First-principles data

Q: What does r²SCAN with HSE06 band edges give for hydrogen at an interstitial site (H_i) in TlCd(NO2)3 in R3 (equilibrated with the crystal's decomposition phases)?
A: The defect formation energy at the valence band maximum (q = +1) is 0.11 eV, the defect formation energy at the valence band maximum (q = 0) is 2.07 eV and the defect formation energy at the valence band maximum (q = -1) is 4.48 eV.

Q: What does DFT-r2SCAN give for the (021) surface of Ca2(C2O4)Cl2·2H2O in C2/m (ending in O2Cl over C, from the bulk band edges)?
A: The VBM depth below vacuum is 7.64 eV.

Q: What does r²SCAN+rVV10 with HSE06 band edges give for interstitial P in Sr3AlP3 in Cmce?
A: The number of unpaired electrons (q = +3) is 0.00, the number of unpaired electrons (q = +2) is 1, the number of unpaired electrons (q = +1) is 0.00, the number of unpaired electrons (q = 0) is 1 and the number of unpaired electrons (q = -1) is 0.00.

Task: estimate the DFT-r2SCAN result for the fluorine–fluorine complex (F_O–F_O) in alpha-Al2O3 in R-3c.
Answer: binding energy (positive = bound) for F_O^+ + F_O^+ -> (F_O–F_O)^2+ -0.41 eV, binding energy (positive = bound) for F_O^- + F_O^+ -> (F_O–F_O)^0 1.39 eV and binding energy (positive = bound) for F_O^- + F_O^- -> (F_O–F_O)^2- 1.04 eV

Q: What does PBE0 give for the sulfur–oxygen complex (S_O–O_i) in β-Ga2O3?
A: The (0/2-) thermodynamic transition level above the valence band edge is 4.50 eV.

Q: What does r²SCAN+rVV10 with HSE06 band edges give for a carbon-for-antimony substitution (C_Sb) in SrCaMgSbAs in Cmc2_1 (remark: further charges may be stable)?
A: The 0–0 transition energy for electron capture starting from charge state 0 is 0.80 eV, the reorganization energy for electron capture by the q = 0 defect is 0.37 eV, the avg. phonon energy (e⁻ capture at q = 0) is 23 meV, the lower bound on the Huang–Rhys factor S for electron capture in charge state 0 is 15.9, the classical electron capture barrier ΔEb (initial charge 0) is 0.13 eV and the peak photon energy emitted if electron capture by the 0 charge state is radiative is 0.43 eV.

Task: estimate the DFT-HSE06 result for the gallium–hafnium complex (Ga_Zr–Hf_Zr) in m-ZrO2 (remark: shallow levels aren't counted).
Answer: lowest stable q -1 e

Q: What does r²SCAN with HSE06 band edges give for an oxygen-on-nitrogen antisite (O_N) in Ba4B2ON4 in Cmce?
A: The number of unpaired electrons (q = +1) is 0.00, the number of unpaired electrons (q = 0) is 1 and the number of unpaired electrons (q = -1) is 0.00.